{"formula": "AlAsO4 (aluminum orthoarsenate)", "sg": "C2221", "xc": "r²SCAN", "electron effective mass [m₀]": 0.53}
{"formula": "C6H9N3Se2", "sg": "P21", "xc": "rVV10", "remark": "doubtful", "electron effective mass [m₀]": 1.64}
{"formula": "C6H4Br2O2S", "sg": "Pc", "case": "ε_biax = +1% in the (001) plane", "xc": "rVV10", "remark": "doubtful", "electron effective mass [m₀]": 0.93}
{"formula": "Cs3RbOCl2", "sg": "Immm", "xc": "GGA-PBEsol", "electron effective mass [m₀]": 0.42}
{"formula": "ScPS4 (scandium thiophosphate)", "sg": "P-1", "case": "(001) biaxial strain, ε_∥ = -2.25%, ε_⊥ = 0", "xc": "rev-vdW-DF2", "electron effective mass [m₀]": 0.87}
{"formula": "t-hafnium(IV) oxide", "case": "ε_[110] = -0.8%, uniaxial", "xc": "r²SCAN", "electron effective mass [m₀]": 0.92}
{"formula": "KAuCdS2", "sg": "P2/c", "case": "ε_[100] = +0.5%, uniaxial", "xc": "GGA-PBEsol", "electron effective mass [m₀]": 0.41}
{"formula": "1T-PtS2", "sg": "P-3m1", "xc": "TASK", "electron effective mass [m₀]": 0.35}
{"formula": "Co4Sb4SeS3", "sg": "R3", "xc": "GGA-PBEsol", "electron effective mass [m₀]": 3.64}
{"formula": "Zn2ScPN4", "sg": "I-4", "xc": "optB88-vdW", "electron effective mass [m₀]": 0.51}
{"formula": "In2CN2O2", "sg": "P-3m1", "xc": "GGA-PBEsol", "electron effective mass [m₀]": 0.40}
{"formula": "GaAs5Se6Te3", "sg": "P3m1", "xc": "r2SCAN+D3(BJ)", "remark": "doubtful: the gap is so narrow that the bands may be inverted", "electron effective mass [m₀]": 0.30}
{"formula": "CaZrTeO6", "sg": "P312", "xc": "HSE", "electron effective mass [m₀]": 0.55}
{"formula": "NaSbTe2", "sg": "P1", "case": "P1-ordered, unlike-pair fraction 58%", "xc": "LAK", "remark": "doubtful", "electron effective mass [m₀]": 0.30}
{"formula": "zircon-type hafnium(IV) silicate", "case": "ε_[001] = +0.5%, uniaxial", "xc": "GGA-PBEsol", "remark": "doubtful: two programs disagree under PBEsol", "electron effective mass [m₀]": 4.61}
{"formula": "Na2ZnSnSe4", "sg": "I-42m", "case": "under 4 GPa", "xc": "r²SCAN", "electron effective mass [m₀]": 0.43}